* Ti3Mo5 (space group Fmmm, #69): GGA-PBEsol lowest optical phonon at the zone centre (negative if imaginary) 158.7 cm⁻¹, electron-phonon coupling constant λ 0.641, electrons' mean free path at 300 K 4.455 nm
* Mo2RhAl9 (space group P312, #149): HSE formation energy -0.34 eV per atom
* CdZn3Se2Te2 (space group P3m1, #156): HSE calculated band gap 0.87 eV
* Zn5CdO6 (space group R32, #155): GGA-PBEsol (remark: doubtful: the cell and its end members may not have kept one structure) energy of mixing from CdO and ZnO in the P63/mmc structure 23.64 meV/atom
* RuPtO4 (space group Cmmm), +2.4% biaxial strain in the (001) plane, other dimensions held: HSE (remark: doubtful: the run may have ended in a false, metastable or unconverged electronic or spin state) density of states within about 0.2 eV of the Fermi level 0.214 states/eV per atom
* GaAl6As7 (space group I-4m2, #119): GGA-PBEsol hole mass (harmonic mean over directions) 0.214 m_e, shear modulus (Hill average) 40.08 GPa, Young's modulus (Hill average) 101.4 GPa, elastic constant C11 133.3 GPa, elastic constant C12 28.82 GPa
* HfSc3Ta4Ga4 (space group I4mm): r²SCAN volume 19.2 Å³ per atom
* HgZn3SeTe3 (space group Pmm2, #25): HISS+SOC calculated band gap 1.41 eV
* Sc2AgGa (space group Fm-3m): r2SCAN+rVV10 density of states within about 0.2 eV of the Fermi level 0.619 states/eV per atom, mean Fermi velocity 3.310 10⁵ m/s
* Mg2CdNd (space group Fm-3m, #225): MACE-MPA-0 (machine-learned potential) formation energy -0.17 eV per atom
* LiAgAl2Se4 (space group I-4, #82): r²SCAN volume 23.9 Å³ per atom
* Nb3TiRh2 (space group P4mm, #99), in the unit cell of Hf3TiRh2: optB88-vdW density of states within about 0.2 eV of the Fermi level 1.379 states/eV per atom